Calculated properties

At the DFT-r2SCAN level, S_N in filled beta-Mn-type Mo3Ni2N (1/4 substitution) shows an a-axis lattice constant of 6.703 angstrom, a ⟨dNN⟩ (dopant site, 6-fold coordination) of 2.245 angstrom and a per-atom volume change ΔV/V0 of 4.308 %.

According to DFT (LDA), Bi substituting for Pt in fluorite-type PtAl2 [Fm-3m] (1 in 16) (remark: doubtful: it includes the strain energy of another functional's geometry) has an energy of substitution of 3.08 eV.

At the DFT-r2SCAN level, a film with its surfaces parallel to the (0001) planes of germanium(IV) nitride (thickness ~8 Å, Sb replacing the outermost N atoms) shows an ionization energy of 5.33 eV.

At the HSE12s+SOC level, niobium metal(001) surface [Cccm] (7.2 Å thin film) (remark: doubtful: it includes the strain energy of another functional's geometry) shows an E_surf of 2.31 J/m^2. In the lab, Nb (Im-3m) shows a mean surface energy of 2.1 J/m² (high temperature, near melting point).